Relaxed structures from a DFT study of SiHCl2 adsorbed on Ru/Si-terminated CsCl-type RuSi(110) precovered with 2.1 tmm per nm²

They can include metastable forms and reference structures, such as a clean host or a free molecule. Learned potentials proposed many of the starting structures, and made any amorphous part.

A slab (C8Cl2H13Ru32Si33), relaxed in rev-vdW-DF2 with the first 32 atoms held:
88
Lattice="10.1525 0 0 -3.3842 9.5719 0 0 0 22.5" pbc="T T F"
Ru 0.846 1.196 6
Si 3.384 1.196 6
Ru 5.922 1.196 6
Si 8.46 1.196 6
Si 0 3.59 6
Ru 2.538 3.59 6
Si 5.076 3.59 6
Ru 7.614 3.59 6
Ru -0.846 5.982 6
Si 1.692 5.982 6
Ru 4.23 5.982 6
Si 6.768 5.982 6
Si -1.692 8.375 6
Ru 0.846 8.375 6
Si 3.384 8.375 6
Ru 5.922 8.375 6
Si 0 0 8.072
Ru 2.538 0 8.072
Si 5.076 0 8.072
Ru 7.614 0 8.072
Ru -0.846 2.393 8.072
Si 1.692 2.393 8.072
Ru 4.23 2.393 8.072
Si 6.768 2.393 8.072
Si -1.692 4.786 8.072
Ru 0.846 4.786 8.072
Si 3.384 4.786 8.072
Ru 5.922 4.786 8.072
Ru -2.538 7.179 8.072
Si 0 7.179 8.072
Ru 2.538 7.179 8.072
Si 5.076 7.179 8.072
Ru 0.886 1.173 10.099
Ru 5.887 1.204 10.081
Si 8.461 1.202 10.143
Si -0.015 3.569 10.13
Ru 2.529 3.591 10.126
Ru 7.577 3.622 10.094
Ru -0.839 5.974 10.13
Ru 4.219 5.986 10.125
Ru 5.944 8.345 10.083
Ru 0.857 8.366 10.129
Si 3.387 1.195 10.211
Si 5.091 3.585 10.223
Si 1.706 6 10.198
Si 6.767 5.984 10.21
Si -1.7 8.388 10.223
Si 3.395 8.39 10.17
Ru 7.627 0.013 12.078
Ru -0.831 2.43 12.063
Si -0.015 7.167 12.141
Si 5.094 0.033 12.202
Si 1.718 2.401 12.226
Ru 4.25 2.402 12.211
Si 3.361 4.758 12.15
Ru 5.886 4.807 12.228
Si 8.444 4.808 12.221
Ru -2.53 7.195 12.215
Ru 2.544 7.191 12.227
Si 5.105 7.206 12.184
Ru -0.822 9.553 12.228
Ru 0.862 4.804 12.255
Si 10.104 0.091 12.48
Si 6.862 2.366 12.508
C 4.449 2.507 14.448
C -2.56 7.44 14.449
C 10.065 0.186 14.464
C 6.938 2.38 14.489
C 5.707 3.192 14.529
C 5.809 4.617 14.479
Si 0.948 5.28 14.532
C -2.31 8.852 14.523
C -0.993 9.411 14.482
H 0.107 1.203 14.827
H 4.475 1.479 14.819
H 3.586 3.074 14.806
H 4.92 5.167 14.807
H -1.755 6.807 14.832
Cl 2.509 6.865 14.796
H 6.604 7.143 14.807
H -0.186 8.75 14.815
H 2.466 0.858 14.866
H 6.828 1.375 14.913
H 7.836 2.888 14.86
H 6.747 5.023 14.863
H 5.759 9.336 14.883
H -0.107 6.004 15.306
Cl 1.458 3.835 15.99

A slab (C8Cl2H13Ru32Si33), relaxed in rev-vdW-DF2 with the first 32 atoms held:
88
Lattice="10.1525 0 0 -3.3842 9.5719 0 0 0 22.5" pbc="T T F"
Ru 0.846 1.196 6
Si 3.384 1.196 6
Ru 5.922 1.196 6
Si 8.46 1.196 6
Si 0 3.59 6
Ru 2.538 3.59 6
Si 5.076 3.59 6
Ru 7.614 3.59 6
Ru -0.846 5.982 6
Si 1.692 5.982 6
Ru 4.23 5.982 6
Si 6.768 5.982 6
Si -1.692 8.375 6
Ru 0.846 8.375 6
Si 3.384 8.375 6
Ru 5.922 8.375 6
Si 0 0 8.072
Ru 2.538 0 8.072
Si 5.076 0 8.072
Ru 7.614 0 8.072
Ru -0.846 2.393 8.072
Si 1.692 2.393 8.072
Ru 4.23 2.393 8.072
Si 6.768 2.393 8.072
Si -1.692 4.786 8.072
Ru 0.846 4.786 8.072
Si 3.384 4.786 8.072
Ru 5.922 4.786 8.072
Ru -2.538 7.179 8.072
Si 0 7.179 8.072
Ru 2.538 7.179 8.072
Si 5.076 7.179 8.072
Ru 0.887 1.188 10.072
Ru 5.914 1.173 10.081
Si -0.007 3.579 10.145
Ru 2.587 3.566 10.101
Ru 7.592 3.625 10.072
Ru -0.884 6.02 10.101
Ru 4.184 6 10.136
Ru 0.877 8.338 10.135
Ru 5.903 8.359 10.081
Si 3.393 1.21 10.21
Si 8.479 1.223 10.182
Si 5.117 3.58 10.237
Si 1.668 5.949 10.167
Si 6.779 5.995 10.21
Si -1.715 8.411 10.237
Si 3.393 8.388 10.183
Ru -0.833 2.411 12.1
Ru 0.81 4.735 12.091
Si 0.04 7.12 12.149
Si 5.058 0.101 12.163
Ru 4.287 2.437 12.229
Si 3.315 4.804 12.15
Ru 5.903 4.825 12.209
Ru -2.515 7.247 12.229
Si 5.178 7.196 12.164
Ru 4.196 9.524 12.223
Ru -0.803 9.567 12.209
Si 1.702 2.363 12.267
Si 8.428 4.785 12.267
Ru 2.542 7.186 12.332
Si 10.039 0.129 12.796
Si 6.929 2.329 12.797
H 2.416 7.016 14.012
Si 3.448 8.464 14.219
C 4.338 2.709 14.445
C 5.602 4.841 14.438
C -2.274 7.385 14.444
C -0.685 9.287 14.437
C 5.573 3.436 14.568
H 4.656 5.345 14.632
H 0.105 8.564 14.631
C -2.001 8.792 14.568
C 0.264 0.178 14.685
C 6.85 2.7 14.686
H 3.448 3.283 14.731
H -1.436 6.737 14.73
H 2.872 0.703 14.861
H 4.376 1.711 14.878
H 6.475 5.333 14.862
H 6.926 7.087 14.878
H 0.586 1.182 14.989
H 7.689 3.338 14.989
H 6.791 1.793 15.293
H 6.198 9.392 15.293
Cl 4.654 7.54 15.703
Cl 2.175 9.293 15.705

A slab (C8Cl2H13Ru32Si33), relaxed in rev-vdW-DF2 with the first 32 atoms held:
88
Lattice="10.1525 0 0 -3.3842 9.5719 0 0 0 22.5" pbc="T T F"
Ru 0.846 1.196 6
Si 3.384 1.196 6
Ru 5.922 1.196 6
Si 8.46 1.196 6
Si 0 3.59 6
Ru 2.538 3.59 6
Si 5.076 3.59 6
Ru 7.614 3.59 6
Ru -0.846 5.982 6
Si 1.692 5.982 6
Ru 4.23 5.982 6
Si 6.768 5.982 6
Si -1.692 8.375 6
Ru 0.846 8.375 6
Si 3.384 8.375 6
Ru 5.922 8.375 6
Si 0 0 8.072
Ru 2.538 0 8.072
Si 5.076 0 8.072
Ru 7.614 0 8.072
Ru -0.846 2.393 8.072
Si 1.692 2.393 8.072
Ru 4.23 2.393 8.072
Si 6.768 2.393 8.072
Si -1.692 4.786 8.072
Ru 0.846 4.786 8.072
Si 3.384 4.786 8.072
Ru 5.922 4.786 8.072
Ru -2.538 7.179 8.072
Si 0 7.179 8.072
Ru 2.538 7.179 8.072
Si 5.076 7.179 8.072
Ru 0.882 1.178 10.085
Ru 5.888 1.204 10.086
Si 8.463 1.2 10.138
Si -0.014 3.569 10.124
Ru 2.54 3.585 10.13
Ru 7.585 3.617 10.085
Ru -0.85 5.982 10.13
Ru 5.941 8.346 10.086
Si 3.401 8.4 10.146
Si 3.383 1.194 10.208
Si 5.092 3.576 10.215
Si 1.683 5.969 10.211
Ru 4.203 5.998 10.15
Si 6.767 5.98 10.208
Si -1.71 8.386 10.215
Ru 0.869 8.355 10.15
Ru 7.615 0.001 12.07
Ru -0.821 2.429 12.051
Si 1.715 2.419 12.245
Ru 4.253 2.381 12.214
Si 3.416 4.741 12.152
Si -1.675 4.817 12.246
Ru 0.875 4.826 12.248
Ru 5.926 4.771 12.218
Si -0.053 7.194 12.152
Si 5.074 7.168 12.211
Ru 7.596 7.196 12.214
Ru -0.862 9.571 12.218
Si 1.682 9.567 12.211
Ru 2.541 7.184 12.345
Si 10.086 0.08 12.43
Si 6.866 2.356 12.431
H 2.633 7.309 14.035
Si 1.6 5.851 14.233
C 9.907 0.194 14.436
C 7.033 2.227 14.437
C 4.56 2.371 14.437
C 5.99 4.478 14.444
C 7.483 7.482 14.437
C -1.16 9.533 14.444
C 5.828 3.049 14.512
C -2.454 8.903 14.512
H 2.236 0.991 14.811
H -0.1 1.221 14.787
H 6.919 1.198 14.794
H 4.588 1.336 14.789
H 7.953 2.706 14.788
H 3.7 2.929 14.81
H 6.958 4.833 14.811
H 5.149 5.068 14.81
H -1.858 6.857 14.81
H 6.497 7.164 14.789
H -0.324 8.935 14.809
H 5.59 9.316 14.792
Cl 2.876 4.989 15.684
Cl 0.36 6.764 15.681

A slab (C8Cl2H13Ru32Si33), relaxed in rev-vdW-DF2 with the first 32 atoms held:
88
Lattice="10.1525 0 0 -3.3842 9.5719 0 0 0 22.5" pbc="T T F"
Ru 0.846 1.196 6
Si 3.384 1.196 6
Ru 5.922 1.196 6
Si 8.46 1.196 6
Si 0 3.59 6
Ru 2.538 3.59 6
Si 5.076 3.59 6
Ru 7.614 3.59 6
Ru -0.846 5.982 6
Si 1.692 5.982 6
Ru 4.23 5.982 6
Si 6.768 5.982 6
Si -1.692 8.375 6
Ru 0.846 8.375 6
Si 3.384 8.375 6
Ru 5.922 8.375 6
Si 0 0 8.072
Ru 2.538 0 8.072
Si 5.076 0 8.072
Ru 7.614 0 8.072
Ru -0.846 2.393 8.072
Si 1.692 2.393 8.072
Ru 4.23 2.393 8.072
Si 6.768 2.393 8.072
Si -1.692 4.786 8.072
Ru 0.846 4.786 8.072
Si 3.384 4.786 8.072
Ru 5.922 4.786 8.072
Ru -2.538 7.179 8.072
Si 0 7.179 8.072
Ru 2.538 7.179 8.072
Si 5.076 7.179 8.072
Ru 0.896 1.193 10.086
Ru 5.954 1.183 10.09
Si -0.002 3.574 10.148
Ru 2.575 3.563 10.102
Ru 7.56 3.642 10.128
Ru -0.884 6.013 10.095
Ru 4.201 5.97 10.093
Ru 0.854 8.375 10.105
Ru 5.924 8.377 10.06
Si 3.381 1.197 10.176
Si 8.51 1.165 10.195
Si 5.085 3.626 10.169
Si 1.678 5.96 10.188
Si 6.752 6.042 10.237
Si 3.424 8.335 10.238
Si -1.721 8.41 10.241
Si 5.055 0.071 12.128
Ru -0.842 2.408 12.1
Ru 0.799 4.71 12.091
Si 3.319 4.844 12.146
Si 0.034 7.106 12.135
Ru 2.615 0.039 12.24
Si 6.845 2.311 12.155
Si 1.71 2.377 12.241
Ru 4.364 2.474 12.171
Ru 4.187 9.504 12.221
Si 8.448 4.794 12.316
Ru 5.869 4.897 12.272
Ru 2.463 7.182 12.251
Ru -2.453 7.257 12.259
Si 9.994 0.064 12.79
Si 5.293 7.237 12.898
H 5.926 4.855 13.992
Si 5.104 3.38 14.197
C -1.95 7.521 14.429
C 3.564 9.359 14.366
C 2.829 0.054 14.525
C 2.272 7.189 14.522
C 0.346 0.218 14.645
H 6.006 0.316 14.554
C 3.475 7.92 14.553
C -1.798 8.971 14.553
H -1.035 6.966 14.677
C 4.768 7.214 14.741
H 1.347 7.718 14.74
H 2.866 1.097 14.842
H 0.338 9.053 14.765
H 7.763 0.261 14.923
H 0.547 1.265 14.905
H 2.292 6.156 14.873
H 7.351 7.114 14.984
H 4.638 6.203 15.134
H 5.431 7.779 15.406
H 6.386 9.375 15.351
Cl 6.602 2.79 15.568
Cl 3.61 3.931 15.605

A slab (C8Cl2H13Ru32Si33), relaxed in rev-vdW-DF2 with the first 32 atoms held:
88
Lattice="10.1525 0 0 -3.3842 9.5719 0 0 0 22.5" pbc="T T F"
Ru 0.846 1.196 6
Si 3.384 1.196 6
Ru 5.922 1.196 6
Si 8.46 1.196 6
Si 0 3.59 6
Ru 2.538 3.59 6
Si 5.076 3.59 6
Ru 7.614 3.59 6
Ru -0.846 5.982 6
Si 1.692 5.982 6
Ru 4.23 5.982 6
Si 6.768 5.982 6
Si -1.692 8.375 6
Ru 0.846 8.375 6
Si 3.384 8.375 6
Ru 5.922 8.375 6
Si 0 0 8.072
Ru 2.538 0 8.072
Si 5.076 0 8.072
Ru 7.614 0 8.072
Ru -0.846 2.393 8.072
Si 1.692 2.393 8.072
Ru 4.23 2.393 8.072
Si 6.768 2.393 8.072
Si -1.692 4.786 8.072
Ru 0.846 4.786 8.072
Si 3.384 4.786 8.072
Ru 5.922 4.786 8.072
Ru -2.538 7.179 8.072
Si 0 7.179 8.072
Ru 2.538 7.179 8.072
Si 5.076 7.179 8.072
Ru 5.944 1.213 10.044
Ru 0.812 8.402 10.026
Ru 0.849 1.2 10.117
Ru 2.503 3.63 10.111
Ru 7.615 3.581 10.124
Ru -0.84 5.949 10.09
Ru 5.982 8.355 10.101
Si 3.41 1.171 10.18
Si 8.462 1.184 10.163
Si -0.008 3.583 10.197
Si 5.076 3.577 10.166
Si 1.665 6.035 10.177
Ru 4.273 5.978 10.152
Si 6.787 5.992 10.247
Si 3.357 8.391 10.155
Si -1.644 8.36 10.254
Si 1.718 2.396 12.148
Ru 4.252 2.364 12.082
Si -1.641 4.815 12.128
Ru 2.426 7.258 12.091
Ru 4.232 9.57 12.082
Ru 2.511 0.067 12.235
Si 6.736 2.35 12.199
Ru 9.289 2.39 12.197
Ru 5.947 4.723 12.24
Si 3.382 4.773 12.166
Si 6.761 9.52 12.182
Ru 0.862 4.755 12.29
Ru -2.499 7.132 12.261
Si 4.959 7.209 12.398
Si 5.124 0.035 12.675
Si 0.018 7.15 12.938
C 4.809 6.928 14.34
C 6.017 6.051 14.417
C 7.307 6.731 14.406
C 2.565 0.276 14.54
C 5.919 4.645 14.513
Si 0.602 4.254 14.553
H 3.881 6.417 14.633
C 5.054 0.09 14.676
Cl -0.566 2.365 14.747
H 2.656 1.343 14.76
H 6.81 4.1 14.839
H 4.966 4.212 14.822
H -2.052 6.095 14.813
C 0.342 9.067 14.773
H 5.101 1.153 14.949
C 0.263 7.607 14.859
H 7.279 7.707 14.908
H 4.931 7.862 14.907
H -1.774 9.419 14.851
H 2.471 9.081 15.146
H 1.182 7.151 15.249
H -0.605 7.268 15.435
H -0.239 5.009 15.532
Cl 2.29 3.867 15.781
